DFT results

compound & symmetry & system & functional & magnetic moment [μB/atom] \\
\hline
Mo$_3$Co$_3$Pt$_2$ & Pmm2, No. 25 & - & HSE & 0.91 \\
Cr$_3$MnSe$_8$ & R$\bar{3}$m, No. 166 & -3% biaxial strain in the (0001) plane & r²SCAN-L & 0.80 \\
Fe$_3$Pt$_2$Pd$_3$ & P$\bar{4}$m2, No. 115 & +1.5% biaxial strain in the (001) plane & GGA-PBEsol & 1.33 \\
TiMnTe$_4$ & P$\bar{3}$m1, No. 164 & +3% biaxial strain in the (0001) plane & r²SCAN+rVV10 & 0.52 \\
HfVO$_4$ & I$\bar{4}$m2, No. 119 & - & LDA & 0.16 \\
La2CoO4 & Cmce & - & GGA-PBEsol & 0.22 \\
Mn2CSb & P63/mmc & - & GGA-PBEsol & 0.98 \\
NiO & Fm-3m & spins alternating (111) planes & HSEsol & 0.00 \\
NiCo$_2$ & Fd$\bar{3}$m, No. 227 & on the lattice of RhCo2 & GGA-PBEsol & 1.38 \\
Pt$_4$Ni$_3$Sn & I4/mmm, No. 139 & spins ferromagnetic & GGA-PBEsol & 0.23 \\
Hf$_2$MnPt$_9$ & P4/mmm, No. 123 & spins ferromagnetic & HSE & 0.48 \\
Ni2In-type MnFeGe & P6$_3$/mmc, No. 194 & +2% uniaxial strain along [1-100] & GGA-PBEsol & 0.91 \\